Calculated properties

According to HSE06-D3(BJ)//r2SCAN+rVV10, the ligand transfer F* + TiCl4 → Cl* + TiFCl3, which hands Cl to a top Al atom (originally bonded to 5 F) on non-crystalline AlF3 (cell area 1.39 nm²) (remark: r2SCAN+rVV10 missed its lab check on barriers; a lower path may exist; one site of one small amorphous model; the barrier may be largely the molecule's release from another site) has a forward activation barrier starting from the adsorbed reactant of 0.78 eV, an ETS − E_separated reactants of -0.08 eV, an energy barrier of the back reaction from the adsorbed products of 0.81 eV and a largest cumulative energy rise from any state to a later one on the reaction and desorption pathway of 0.97 eV. At the RPBE//r2SCAN+rVV10 level, the reaction Si-H* + AlCl3 → Si-Cl* + AlHCl2 (ligand's swap with surface hydrogen) on Si(100)-(2×1), with one H on each dimer atom (1.18 nm² cell) (remark: not checked against measurements) shows an E(TS) − E(adsorbed reactants) of 0.86 eV, a barrier height measured from the separated reactants of 0.98 eV, a back-reaction barrier from the surface-bound products of 0.22 eV and an overall barrier Eb (biggest climb from any state to a downstream state, up to and including desorption) of 0.98 eV. At the HSE06-D3(BJ)//r2SCAN+rVV10 level, the reaction N2H4(g) → NH2* + NH2* (dissociative adsorption; NH2 goes to the Al adatom and NH2 to the Al rest atom) at an adatom and the nearest rest atom (bare Al and bare Al) on clean AlN(0001)-2×2 with Al adatoms (1.00 nm² cell) (remark: r2SCAN+rVV10 missed its lab check on barriers; an electron probably moves on adsorption; the surface has already gained unpaired spins) shows a surface reaction barrier from the adsorbed reactant, E_act of 0.88 eV. According to ωB97M-V//r2SCAN+rVV10, the reaction OH* + MeOH → OMe* + H2O (surface group's replacement) on hydroxylated hexagonal La2O3(0001), with 10.0 OH per nm² (1.20 nm² cell) (remark: not checked against measurements; a higher saddle may lie on the way; the barrier may be largely the molecule's release from another site; the saddle covers only part of the step) has a surface reaction barrier from the adsorbed reactant, E_act of 0.73 eV, an ETS − E(separated reactants) of -0.30 eV, a reverse barrier height with respect to the products in their adsorbed state of 0.13 eV and a max(Ej − Ei) over all states i and later states j of the reaction path, including the desorbed state of 0.93 eV.